formula  space group  system  functional  remark  result
ScZn<sub>2</sub>PN<sub>4</sub>  I-4  lattice fixed to that of Zn<sub>2</sub>GaPN<sub>4</sub>  PBEsol  -  c<sub>33</sub> 275.1 GPa; c<sub>44</sub> 81.59 GPa; isotropic Poisson ratio (VRH) 0.377; longitudinal acoustic velocity (polycrystalline average) 7.771 km/s; polycrystalline transverse sound velocity 3.458 km/s; Debye temperature from elastic constants 529.5 K
Ga<sub>2</sub>Hf<sub>3</sub>  P4/mbm  under biaxial strain of +2% in the (001) plane  HISS  doubtful  strain energy per atom 0.642 meV per atom
Cu<sub>2</sub>SrO<sub>2</sub>  I4<sub>1</sub>/amd  +0.75% strain applied along the [110] axis  PBEsol  -  volume 14.4 Å³/atom
stannite-type ZnCu<sub>2</sub>SiTe<sub>4</sub>  -  under biaxial strain of +0.8% in the (001) plane  optB88-vdW  -  volume 28.3 Å³/atom
Ni<sub>4</sub>Ta<sub>3</sub>  I4/mmm  -  LDA (VWN)  -  electronic density of states near the Fermi level (within about 0.2 eV) 0.524 states/eV per atom
Al<sub>2</sub>W<sub>2</sub>Ti  P4/mbm  -  SevenNet-l3i5 (machine-learned potential)  doubtful: it relaxed to a cell whose proportions differ from the given one's by over 8%  bulk modulus B<sub>0</sub> 188 GPa
SnCa<sub>4</sub>Te<sub>5</sub>  I4/mmm  under 6 GPa  r2SCAN  -  (V − V<sub>0</sub>)/V<sub>0</sub> -10.91 %
AlIrLu  P-62m  under biaxial strain of -3.6% in the (0001) plane  PET-OMAD-S (machine-learned potential)  -  min. optical phonon freq. at Γ (imag. as negative) 86.94 cm-1